Ar at the Σ7 (321)[1̄11] symmetric tilt grain boundary in bcc Mo, most open Mo substitutional site, solute coverage 1/0.93 nm⁻² / r²SCAN (remark: this method missed its lab check) / E_seg vs. substitutional solute in bulk Mo (E_seg < 0: segregation favored) -2.19 eV
interfacial Au at coincident Mo(110)/TiN(001), solute at the most open of the Mo sites, 0.84 nm² of interface per solute, matching 12:10 surface unit cells, rotated 26.2°, TiN at -1.9% and -4.1% strain / r²SCAN (remark: not checked against measurements; an idealized interface, with no sites tried inside the TiN) / E_seg vs. substitutional solute in bulk Mo (E_seg < 0: segregation favored) -0.95 eV